Q: What does PBEsol ΔSCF on r2SCAN geometries give for Ba_{Hf}-S_{O} in monoclinic hafnium dioxide (space group P2₁/c, monoclinic) (charge +2, on the O site with 3 Hf at 2.04 to 2.14 Å, atom: S with 2 O at 1.65 to 1.66 Å, 4 Hf at 2.47 to 3.31 Å and 1 Ba at 3.14 Å, part of the defect) (remark: such values missed their lab check, which had only other elements)?
A: The S 2p core-level binding energy shift relative to substitutional S on the O site in charge state 0 is 4.65 eV.